{"compound": "antipolar Pbca Hf₀.₅Zr₀.₅O₂ (100) slab in vacuum (6 cation layers)", "system": "2 peroxo-type O adatom(s) per 27 Å² surface cell on each side, layer-by-layer Hf/Zr ordering, indices of the 10.0 × 5.2 × 5.1 Å bulk cell", "method": "r²SCAN on r²SCAN+rVV10 geometries", "remark": "not checked against measurements; the bare film is only metastable", "energy change on O₂ uptake by the bare film to form peroxide, per oxygen atom added (negative if favored) [eV]": 0.163}
{"compound": "In-Ga-Zn oxide (amorphous, 4:1:1 metal atomic ratio)", "system": "In atom (bonded to 6 O at 2.09 to 2.26 Å), no defects, quench #6", "method": "DFT (r2SCAN)", "remark": "such values missed their lab check, which had only other elements; a learned potential made the glass; the sign means little, as η is near 1", "quadrupole coupling constant C_Q of ¹¹⁵In [MHz]": -141, "quadrupolar asymmetry parameter η_Q": 0.96}
{"compound": "substitutional N on an O site near the amorphous Al₂O₃/amorphous In₃GaZn₂O₈ interface", "system": "0.2 Å from interface 1 in a-Al₂O₃, coordinated by 3 Al", "method": "DFT (r2SCAN)", "remark": "one site in one model; a metastable level in HSE06; the same calculation in HSE06 missed its lab check", "(+1/0) charge transition level above the a-In₃GaZn₂O₈ VBM [eV]": 0.66, "(0/-1) charge transition level above the a-In₃GaZn₂O₈ VBM [eV]": 0.63}
{"compound": "amorphous HfO₂/amorphous In₃GaZn₂O₈ heterostructure", "system": "O atom (bonded to 1 H at 0.97 Å and 2 Hf at 2.18 to 2.25 Å; bonded to the added H; 1.2 Å into the amorphous HfO2 from the interface) at an O vacancy with added H (charge +3; 0.3 Å into the amorphous HfO2 from the interface) in a stack", "method": "HSE06 ΔSCF", "remark": "atoms' shifts narrowly missed their lab check; one small model of the interface; includes a wider rearrangement of the stack; atoms move off their sites; the passivant doesn't stay bonded at the defect", "O 1s binding energy shift relative to the average inside the defect-free amorphous HfO₂ [eV]": 1.84}
{"compound": "diamond cubic Si", "space_group": "Fd-3m", "system": "Au on Si's site next to Te on Si's site, in its lowest form at each charge", "method": "hybrid DFT (HSE06)", "remark": "the spin is unsure", "lowest eigenvalue of the elastic dipole tensor in charge state +1, with the Fermi level at the VBM (positive for lattice expansion) [eV]": -0.6, "intermediate principal value of the elastic dipole tensor (positive = expansive) for charge state +1, Fermi level at the VBM [eV]": 14.0, "maximum eigenvalue of the elastic dipole tensor P_ij for q = +1 and E_F = E_VBM (positive = expansive) [eV]": 15.6}
{"compound": "Rh(acac)(CO)₂* → Rh(acac)(CO)* + CO* step on Rh(111) with 5.1 C₂H₅ per 100 Å² preadsorbed", "system": "1.57 nm² cell, acac: acetylacetonate", "method": "RPBE//rev-vdW-DF2", "remark": "the reactant is unbound in this method, so this means little", "forward activation barrier from the adsorbed reactant [eV]": 0.30}
{"compound": "indium zinc oxide (amorphous, 2 In per 1 Zn)", "system": "In atom (bonded to 6 O; to 5 O without the defect; 3.55 Å from the defect) at an O vacancy with one H 2.8 Å away (charge -1; as H on metal; the missing O was bonded to 3 In; the metals nearest to the vacant site are In at 1.4 Å, Zn at 2.0 Å, Zn at 2.4 Å, In at 2.5 Å and Zn at 3.2 Å)", "method": "HSE06 on r²SCAN geometries", "remark": "such values missed their lab check, which had only other elements; a learned potential made the glass; the structure isn't a minimum in HSE06; it may ionize in a larger cell; metals trap two of the electrons, and in HSE06 such forms are almost never as stable as charge +1", "quadrupole coupling constant C_Q of ¹¹⁵In [MHz]": -113}
{"compound": "Zn ad-cluster of 3 atoms on Cu(111)", "system": "lowest in energy among the heaped or upright isomers", "method": "r²SCAN+rVV10", "remark": "the heaped form may be barely stable, or a saddle", "shortest Zn-Zn distance in the cluster [Å]": 2.48, "shortest adsorbate–Cu(surface) distance [Å]": 2.41, "overall charge state of the cluster from Bader charge analysis [e]": 0.36, "m_s of the cluster (Hirshfeld, net) [μB]": 0.0, "adhesion energy of the cluster to the support, without cluster relaxation energy (positive = attractive) [eV]": 3.47}